Relaxed structures from a DFT study of Zn on Ir's site at the 1/2⟨110⟩ 60° dislocation in Ir (Fm-3m)

They can include metastable forms and reference structures, such as a clean host or a free molecule. Learned potentials proposed many of the starting structures, and made any amorphous part.

The defect in the dipole's cell (Ir629Zn), relaxed in PBEsol with the first 420 atoms held:
630
Lattice="41.2196 0 -0.6772 1.2199 26.5685 0.7014 0 0 8.1259" pbc="T T T"
Ir 24.336 1.26 -0.314
Ir 35.643 3.057 -0.193
Ir 30.854 3.17 -0.224
Ir 26.027 3.374 -0.24
Ir 32.51 5.323 -0.163
Ir 27.737 5.492 -0.171
Ir 22.82 5.698 -0.175
Ir 40.429 3.069 -0.131
Ir 37.247 5.254 -0.142
Ir 34.148 7.5 -0.118
Ir 38.822 7.468 -0.115
Ir 29.502 7.641 -0.119
Ir 24.94 7.872 -0.109
Ir 20.484 8.04 -0.073
Ir 26.536 10.019 -0.053
Ir 16.011 7.983 0.024
Ir 21.998 10.23 -0.01
Ir 23.564 12.403 0.025
Ir 17.475 10.246 0.074
Ir 19.005 12.484 0.07
Ir 15.953 14.682 0.139
Ir 20.551 14.695 0.09
Ir 22.118 16.889 0.12
Ir 12.946 10.178 0.213
Ir 14.444 12.432 0.158
Ir 11.351 14.57 0.23
Ir 23.715 19.074 0.159
Ir 11.497 7.925 0.259
Ir 9.859 12.287 0.304
Ir 23.893 25.694 0.313
Ir 8.376 9.992 0.387
Ir 5.27 12.09 0.448
Ir 6.76 14.384 0.36
Ir 2.274 7.549 0.544
Ir 6.922 7.704 0.468
Ir 3.773 9.811 0.503
Ir 2.463 0.949 0.604
Ir 3.997 3.19 0.607
Ir 0.762 5.301 0.563
Ir 5.506 5.436 0.586
Ir 7.292 1.122 0.678
Ir 8.803 3.365 0.669
Ir 10.305 5.602 0.677
Ir 12.145 1.304 0.775
Ir 17.028 1.386 0.948
Ir 13.699 3.519 0.879
Ir 21.9 1.357 1.022
Ir 18.641 3.585 1.041
Ir 26.766 1.15 1.052
Ir 33.252 3.097 1.143
Ir 28.447 3.265 1.122
Ir 23.597 3.489 1.104
Ir 15.245 5.711 1.092
Ir 38.034 3.048 1.187
Ir 34.88 5.274 1.2
Ir 39.614 5.263 1.228
Ir 30.131 5.398 1.186
Ir 25.317 5.599 1.183
Ir 20.22 5.746 1.175
Ir 36.484 7.469 1.239
Ir 41.159 7.496 1.235
Ir 31.819 7.558 1.235
Ir 27.206 7.746 1.238
Ir 18.258 8.008 1.315
Ir 22.705 7.995 1.259
Ir 24.265 10.141 1.319
Ir 19.733 10.259 1.379
Ir 25.842 12.299 1.363
Ir 21.284 12.469 1.398
Ir 22.851 14.649 1.43
Ir 5.482 23.209 1.39
Ir 6.988 25.452 1.382
Ir 13.752 7.978 1.495
Ir 15.216 10.219 1.49
Ir 16.726 12.467 1.462
Ir 13.652 14.636 1.533
Ir 18.251 14.704 1.465
Ir 15.171 16.891 1.512
Ir 19.802 16.921 1.481
Ir 12.038 19.034 1.535
Ir 16.707 19.131 1.51
Ir 21.382 19.122 1.511
Ir 8.789 21.141 1.481
Ir 13.537 21.285 1.504
Ir 18.272 21.353 1.531
Ir 10.291 23.387 1.456
Ir 15.081 23.522 1.514
Ir 11.82 25.629 1.454
Ir 12.154 12.372 1.579
Ir 9.054 14.484 1.645
Ir 10.546 16.768 1.584
Ir 7.398 18.868 1.626
Ir 23.007 21.306 1.554
Ir 24.653 23.467 1.613
Ir 19.867 23.557 1.579
Ir 16.652 25.742 1.564
Ir 21.483 25.749 1.647
Ir 9.222 7.81 1.74
Ir 10.664 10.097 1.656
Ir 7.565 12.187 1.735
Ir 5.95 16.577 1.71
Ir 26.309 25.604 1.682
Ir 6.079 9.893 1.807
Ir 4.466 14.286 1.794
Ir 0.049 0.886 1.904
Ir 1.602 3.119 1.934
Ir 3.131 5.362 1.928
Ir 4.603 7.618 1.871
Ir 1.461 9.747 1.895
Ir 2.972 12.011 1.86
Ir 4.875 1.031 1.997
Ir 6.399 3.274 1.99
Ir 7.892 5.521 1.958
Ir 9.719 1.218 2.072
Ir 11.224 3.461 2.081
Ir 14.583 1.353 2.225
Ir 19.468 1.397 2.347
Ir 16.165 3.555 2.34
Ir 12.782 5.647 2.277
Ir 24.336 1.26 2.395
Ir 21.138 3.581 2.435
Ir 35.643 3.057 2.515
Ir 30.854 3.17 2.485
Ir 26.027 3.374 2.469
Ir 32.51 5.323 2.546
Ir 27.737 5.492 2.538
Ir 17.706 5.741 2.507
Ir 22.82 5.698 2.534
Ir 40.429 3.069 2.577
Ir 37.247 5.254 2.567
Ir 34.148 7.5 2.59
Ir 38.822 7.468 2.594
Ir 29.502 7.641 2.589
Ir 24.94 7.872 2.6
Ir 20.484 8.04 2.636
Ir 16.011 7.983 2.732
Ir 26.536 10.019 2.656
Ir 21.998 10.23 2.698
Ir 23.564 12.403 2.733
Ir 4.559 25.355 2.693
Ir 17.475 10.246 2.783
Ir 19.005 12.484 2.778
Ir 15.953 14.682 2.848
Ir 20.551 14.695 2.799
Ir 17.486 16.921 2.847
Ir 22.118 16.889 2.828
Ir 6.395 21.055 2.807
Ir 11.166 21.22 2.848
Ir 7.888 23.301 2.78
Ir 12.688 23.464 2.837
Ir 9.407 25.544 2.772
Ir 12.946 10.178 2.922
Ir 14.444 12.432 2.867
Ir 11.351 14.57 2.938
Ir 12.857 16.839 2.896
Ir 9.711 18.96 2.923
Ir 14.371 19.093 2.871
Ir 19.045 19.142 2.863
Ir 23.715 19.074 2.867
Ir 15.905 21.333 2.87
Ir 20.639 21.343 2.898
Ir 17.475 23.554 2.904
Ir 14.233 25.7 2.857
Ir 11.497 7.925 2.968
Ir 9.859 12.287 3.013
Ir 8.244 16.68 2.993
Ir 22.258 23.529 2.953
Ir 23.893 25.694 3.022
Ir 19.07 25.762 2.969
Ir 8.376 9.992 3.096
Ir 6.76 14.384 3.069
Ir 5.106 18.754 3.079
Ir 6.922 7.704 3.177
Ir 3.773 9.811 3.212
Ir 5.27 12.09 3.156
Ir 2.463 0.949 3.312
Ir 3.997 3.19 3.316
Ir 0.762 5.301 3.272
Ir 5.506 5.436 3.295
Ir 2.274 7.549 3.253
Ir 7.292 1.122 3.386
Ir 8.803 3.365 3.377
Ir 10.305 5.602 3.386
Ir 12.145 1.304 3.484
Ir 13.699 3.519 3.587
Ir 17.028 1.386 3.657
Ir 21.9 1.357 3.731
Ir 18.641 3.585 3.749
Ir 26.766 1.15 3.761
Ir 28.447 3.265 3.831
Ir 23.597 3.489 3.813
Ir 15.245 5.711 3.801
Ir 38.034 3.048 3.895
Ir 33.252 3.097 3.852
Ir 34.88 5.274 3.908
Ir 39.614 5.263 3.937
Ir 30.131 5.398 3.894
Ir 25.317 5.599 3.892
Ir 20.22 5.746 3.883
Ir 36.484 7.469 3.947
Ir 41.159 7.496 3.944
Ir 31.819 7.558 3.943
Ir 27.206 7.746 3.947
Ir 18.258 8.008 4.023
Ir 22.705 7.995 3.968
Ir 24.265 10.141 4.028
Ir 19.733 10.259 4.088
Ir 25.842 12.299 4.071
Ir 21.284 12.469 4.106
Ir 22.851 14.649 4.139
Ir 5.482 23.209 4.098
Ir 6.988 25.452 4.091
Ir 13.752 7.978 4.203
Ir 15.216 10.219 4.199
Ir 16.726 12.467 4.17
Ir 13.652 14.636 4.241
Ir 18.251 14.704 4.174
Ir 15.171 16.891 4.221
Ir 19.802 16.921 4.19
Ir 12.038 19.034 4.244
Ir 16.707 19.132 4.218
Ir 21.382 19.122 4.219
Ir 8.789 21.141 4.19
Ir 13.537 21.285 4.213
Ir 18.272 21.353 4.239
Ir 10.291 23.387 4.164
Ir 15.081 23.522 4.222
Ir 11.82 25.629 4.163
Ir 12.154 12.372 4.288
Ir 10.546 16.768 4.292
Ir 7.398 18.868 4.335
Ir 23.007 21.306 4.263
Ir 24.653 23.467 4.322
Ir 19.867 23.557 4.287
Ir 16.652 25.742 4.273
Ir 9.222 7.81 4.449
Ir 10.664 10.097 4.365
Ir 7.565 12.187 4.444
Ir 9.054 14.484 4.353
Ir 5.95 16.577 4.419
Ir 26.309 25.604 4.39
Ir 21.483 25.749 4.355
Ir 6.079 9.893 4.516
Ir 4.466 14.286 4.503
Ir 0.049 0.886 4.613
Ir 1.602 3.119 4.642
Ir 3.131 5.362 4.637
Ir 4.603 7.618 4.579
Ir 1.461 9.747 4.604
Ir 2.972 12.011 4.569
Ir 4.875 1.031 4.705
Ir 6.399 3.274 4.699
Ir 7.892 5.521 4.667
Ir 9.719 1.218 4.78
Ir 11.224 3.461 4.79
Ir 14.583 1.353 4.933
Ir 16.165 3.555 5.048
Ir 12.782 5.647 4.985
Ir 24.336 1.26 5.103
Ir 19.468 1.397 5.056
Ir 21.138 3.581 5.144
Ir 35.643 3.057 5.224
Ir 30.854 3.17 5.194
Ir 26.027 3.374 5.178
Ir 27.737 5.492 5.246
Ir 17.706 5.741 5.216
Ir 22.82 5.698 5.243
Ir 40.429 3.069 5.286
Ir 32.51 5.323 5.254
Ir 37.247 5.254 5.275
Ir 34.148 7.5 5.299
Ir 38.822 7.468 5.302
Ir 29.502 7.641 5.298
Ir 24.94 7.872 5.308
Ir 20.484 8.04 5.344
Ir 16.011 7.983 5.441
Ir 26.536 10.019 5.365
Ir 21.998 10.23 5.407
Ir 23.564 12.403 5.442
Ir 4.559 25.355 5.402
Ir 17.475 10.246 5.492
Ir 19.005 12.484 5.487
Ir 20.551 14.695 5.508
Ir 22.118 16.889 5.537
Ir 6.395 21.055 5.516
Ir 7.888 23.301 5.489
Ir 12.688 23.464 5.546
Ir 9.407 25.544 5.481
Ir 12.946 10.178 5.63
Ir 14.444 12.432 5.576
Ir 11.351 14.57 5.647
Ir 15.953 14.682 5.556
Ir 12.857 16.839 5.605
Ir 17.486 16.921 5.556
Ir 9.711 18.96 5.631
Ir 14.371 19.093 5.58
Ir 19.045 19.142 5.572
Ir 23.715 19.074 5.576
Ir 11.166 21.22 5.557
Ir 15.905 21.333 5.579
Ir 20.639 21.343 5.607
Ir 17.475 23.554 5.613
Ir 14.233 25.7 5.565
Ir 11.497 7.925 5.676
Ir 9.859 12.287 5.722
Ir 8.244 16.68 5.702
Ir 22.258 23.529 5.662
Ir 23.893 25.694 5.73
Ir 19.07 25.762 5.678
Ir 8.376 9.992 5.804
Ir 6.76 14.384 5.778
Ir 5.106 18.754 5.788
Ir 6.922 7.704 5.885
Ir 3.773 9.811 5.921
Ir 5.27 12.09 5.865
Ir 2.463 0.949 6.021
Ir 3.997 3.19 6.024
Ir 0.762 5.301 5.981
Ir 5.506 5.436 6.003
Ir 2.274 7.549 5.961
Ir 7.292 1.122 6.095
Ir 8.803 3.365 6.086
Ir 10.305 5.602 6.094
Ir 12.145 1.304 6.192
Ir 13.699 3.519 6.296
Ir 17.028 1.386 6.366
Ir 21.9 1.357 6.439
Ir 26.766 1.15 6.47
Ir 28.447 3.265 6.539
Ir 23.597 3.489 6.521
Ir 18.641 3.585 6.458
Ir 15.245 5.711 6.509
Ir 38.034 3.048 6.604
Ir 33.252 3.097 6.561
Ir 34.88 5.274 6.617
Ir 39.614 5.263 6.645
Ir 30.131 5.398 6.603
Ir 25.317 5.599 6.6
Ir 20.22 5.746 6.592
Ir 36.484 7.469 6.656
Ir 41.159 7.496 6.652
Ir 31.819 7.558 6.652
Ir 27.206 7.746 6.655
Ir 18.258 8.008 6.732
Ir 22.705 7.995 6.677
Ir 24.265 10.141 6.737
Ir 19.733 10.259 6.796
Ir 25.842 12.299 6.78
Ir 21.284 12.469 6.815
Ir 22.851 14.649 6.848
Ir 5.482 23.209 6.807
Ir 6.988 25.452 6.799
Ir 13.752 7.978 6.912
Ir 15.216 10.219 6.908
Ir 16.726 12.467 6.879
Ir 18.251 14.704 6.882
Ir 15.171 16.891 6.929
Ir 19.802 16.921 6.899
Ir 16.707 19.132 6.927
Ir 21.382 19.122 6.928
Ir 8.789 21.141 6.899
Ir 13.537 21.285 6.922
Ir 18.272 21.353 6.948
Ir 10.291 23.387 6.873
Ir 15.081 23.522 6.931
Ir 11.82 25.629 6.871
Ir 12.154 12.372 6.997
Ir 13.652 14.636 6.95
Ir 10.546 16.768 7.001
Ir 7.398 18.868 7.043
Ir 12.038 19.034 6.952
Ir 23.007 21.306 6.971
Ir 24.653 23.467 7.03
Ir 19.867 23.557 6.996
Ir 16.652 25.742 6.982
Ir 10.664 10.097 7.074
Ir 9.054 14.484 7.062
Ir 5.95 16.577 7.128
Ir 26.309 25.604 7.099
Ir 21.483 25.749 7.064
Ir 9.222 7.81 7.158
Ir 6.079 9.893 7.224
Ir 7.565 12.187 7.153
Ir 4.466 14.286 7.211
Ir 0.049 0.886 7.322
Ir 3.131 5.362 7.346
Ir 4.603 7.618 7.288
Ir 1.461 9.747 7.313
Ir 2.972 12.011 7.277
Ir 4.875 1.031 7.414
Ir 1.602 3.119 7.351
Ir 6.399 3.274 7.407
Ir 7.892 5.521 7.376
Ir 9.719 1.218 7.489
Ir 11.224 3.461 7.498
Ir 14.583 1.353 7.642
Ir 12.782 5.647 7.694
Ir 19.468 1.397 7.765
Ir 16.165 3.555 7.757
Ir 21.138 3.581 7.852
Ir 17.706 5.741 7.925
Ir 4.559 25.355 8.11
Ir 6.395 21.055 8.225
Ir 7.888 23.301 8.198
Ir 9.407 25.544 8.19
Ir 12.857 16.839 8.313
Ir 17.486 16.921 8.265
Ir 9.711 18.96 8.34
Ir 14.371 19.093 8.289
Ir 19.045 19.142 8.28
Ir 11.166 21.22 8.266
Ir 15.905 21.333 8.287
Ir 20.639 21.343 8.316
Ir 12.688 23.464 8.254
Ir 17.475 23.554 8.321
Ir 14.233 25.7 8.274
Ir 8.244 16.68 8.411
Ir 22.258 23.529 8.371
Ir 19.07 25.762 8.387
Ir 5.106 18.754 8.497
Ir 34.02 0.873 -0.26
Ir 29.191 1.039 -0.291
Ir 38.847 0.854 -0.19
Ir 35.734 9.693 -0.085
Ir 40.366 9.703 -0.112
Ir 31.112 9.808 -0.073
Ir 37.292 11.899 -0.064
Ir 38.82 14.136 -0.054
Ir 40.333 16.381 -0.076
Ir 41.797 18.628 -0.054
Ir 32.692 11.977 -0.035
Ir 28.119 12.184 -0.006
Ir 34.265 14.154 0.001
Ir 29.709 14.353 0.035
Ir 35.818 16.347 0.021
Ir 25.146 14.571 0.064
Ir 31.296 16.514 0.084
Ir 26.73 16.741 0.108
Ir 32.913 18.65 0.145
Ir 37.261 18.604 0.112
Ir 28.345 18.903 0.16
Ir 35.207 20.855 0.222
Ir 30.183 21.047 0.213
Ir 25.384 21.24 0.206
Ir 40.239 20.883 0.271
Ir 36.829 23.017 0.344
Ir 31.906 23.155 0.29
Ir 27.058 23.378 0.269
Ir 28.734 25.496 0.339
Ir 3.661 16.478 0.444
Ir 38.462 25.213 0.429
Ir 33.598 25.279 0.37
Ir 2.17 14.212 0.515
Ir 41.782 23.073 0.469
Ir 0.67 11.953 0.552
Ir 36.432 0.847 1.121
Ir 31.611 0.94 1.076
Ir 33.42 9.735 1.275
Ir 38.051 9.68 1.259
Ir 28.818 9.906 1.289
Ir 34.99 11.926 1.308
Ir 39.59 11.915 1.264
Ir 30.403 12.08 1.334
Ir 36.543 14.123 1.331
Ir 41.102 14.162 1.253
Ir 38.062 16.37 1.335
Ir 3.973 20.984 1.346
Ir 2.132 25.278 1.273
Ir 31.983 14.226 1.374
Ir 27.431 14.469 1.406
Ir 33.557 16.373 1.409
Ir 39.524 18.63 1.401
Ir 29.021 16.634 1.451
Ir 24.428 16.829 1.468
Zn 35.073 18.611 1.494
Ir 30.644 18.786 1.505
Ir 26.04 19 1.513
Ir 32.66 20.925 1.571
Ir 37.762 20.863 1.588
Ir 27.774 21.152 1.565
Ir 29.474 23.272 1.632
Ir 34.355 23.035 1.663
Ir 39.322 23.041 1.742
Ir 36.027 25.22 1.748
Ir 31.163 25.384 1.705
Ir 40.911 25.242 1.848
Ir 1.381 16.411 1.885
Ir 2.833 18.653 1.852
Ir 34.02 0.874 2.449
Ir 29.191 1.04 2.417
Ir 1.48 20.937 2.431
Ir 38.851 0.856 2.519
Ir 35.734 9.693 2.623
Ir 40.366 9.703 2.598
Ir 31.112 9.808 2.635
Ir 37.292 11.897 2.641
Ir 40.331 16.381 2.63
Ir 41.798 18.625 2.648
Ir 32.691 11.976 2.677
Ir 28.118 12.182 2.701
Ir 38.82 14.136 2.652
Ir 34.264 14.155 2.709
Ir 29.709 14.352 2.745
Ir 35.81 16.352 2.729
Ir 3.048 23.115 2.668
Ir 25.146 14.571 2.773
Ir 31.295 16.512 2.788
Ir 26.73 16.741 2.816
Ir 37.267 18.6 2.793
Ir 32.889 18.645 2.854
Ir 28.346 18.902 2.863
Ir 30.184 21.046 2.92
Ir 25.384 21.24 2.915
Ir 35.262 20.885 2.956
Ir 40.242 20.884 2.984
Ir 31.905 23.154 2.994
Ir 27.058 23.378 2.978
Ir 28.734 25.496 3.048
Ir 36.852 23.028 3.051
Ir 38.47 25.219 3.137
Ir 33.598 25.279 3.076
Ir 2.171 14.212 3.224
Ir 3.662 16.478 3.153
Ir 41.783 23.073 3.179
Ir 0.67 11.954 3.261
Ir 36.432 0.847 3.83
Ir 31.609 0.941 3.786
Ir 33.42 9.735 3.984
Ir 38.051 9.684 3.969
Ir 28.818 9.905 3.998
Ir 34.99 11.917 4.015
Ir 39.589 11.916 3.972
Ir 30.4 12.072 4.044
Ir 36.545 14.122 4.036
Ir 41.101 14.163 3.96
Ir 38.073 16.362 4.042
Ir 2.133 25.278 3.982
Ir 31.985 14.236 4.081
Ir 27.431 14.467 4.113
Ir 33.559 16.404 4.115
Ir 39.535 18.615 4.09
Ir 3.97 20.984 4.056
Ir 29.016 16.63 4.158
Ir 24.429 16.828 4.178
Ir 35.076 18.57 4.234
Ir 30.626 18.78 4.205
Ir 26.044 19.001 4.223
Ir 32.645 20.939 4.279
Ir 37.767 20.862 4.297
Ir 27.771 21.151 4.274
Ir 29.474 23.271 4.34
Ir 34.346 23.049 4.37
Ir 31.162 25.385 4.413
Ir 39.318 23.043 4.451
Ir 36.03 25.22 4.456
Ir 1.381 16.412 4.593
Ir 2.833 18.653 4.561
Ir 40.91 25.241 4.557
Ir 29.191 1.039 5.126
Ir 1.476 20.934 5.139
Ir 34.019 0.874 5.158
Ir 38.849 0.855 5.228
Ir 35.735 9.691 5.331
Ir 40.366 9.705 5.306
Ir 31.113 9.808 5.344
Ir 40.335 16.378 5.339
Ir 37.287 11.916 5.351
Ir 32.692 11.981 5.384
Ir 28.117 12.182 5.41
Ir 38.823 14.137 5.361
Ir 34.264 14.151 5.418
Ir 35.825 16.337 5.44
Ir 41.774 18.63 5.37
Ir 3.044 23.114 5.376
Ir 29.71 14.351 5.454
Ir 25.146 14.571 5.481
Ir 31.289 16.508 5.499
Ir 26.73 16.744 5.525
Ir 37.309 18.579 5.504
Ir 32.854 18.652 5.559
Ir 28.369 18.904 5.576
Ir 30.186 21.046 5.629
Ir 25.384 21.24 5.624
Ir 35.218 20.871 5.653
Ir 40.231 20.884 5.69
Ir 31.898 23.156 5.705
Ir 27.058 23.379 5.687
Ir 36.835 23.021 5.76
Ir 38.465 25.216 5.847
Ir 33.602 25.269 5.785
Ir 28.733 25.496 5.756
Ir 2.17 14.212 5.932
Ir 3.66 16.478 5.862
Ir 41.781 23.071 5.888
Ir 0.669 11.954 5.97
Ir 36.432 0.847 6.539
Ir 31.609 0.942 6.494
Ir 33.42 9.735 6.693
Ir 38.05 9.684 6.675
Ir 28.818 9.905 6.706
Ir 34.99 11.917 6.725
Ir 39.589 11.916 6.681
Ir 36.545 14.116 6.747
Ir 41.101 14.162 6.672
Ir 2.131 25.277 6.691
Ir 30.399 12.071 6.75
Ir 31.984 14.235 6.793
Ir 27.431 14.468 6.823
Ir 33.557 16.4 6.835
Ir 38.078 16.359 6.753
Ir 35.088 18.538 6.835
Ir 39.531 18.626 6.83
Ir 3.972 20.985 6.763
Ir 29.016 16.631 6.87
Ir 24.429 16.828 6.885
Ir 30.632 18.785 6.94
Ir 26.043 19.001 6.93
Ir 32.645 20.939 6.984
Ir 37.759 20.861 7.004
Ir 27.774 21.151 6.982
Ir 29.476 23.272 7.049
Ir 34.35 23.049 7.085
Ir 31.163 25.384 7.122
Ir 39.315 23.04 7.159
Ir 36.029 25.219 7.165
Ir 1.381 16.413 7.301
Ir 2.833 18.654 7.265
Ir 40.908 25.24 7.265
Ir 1.485 20.937 7.849
Ir 3.049 23.115 8.085
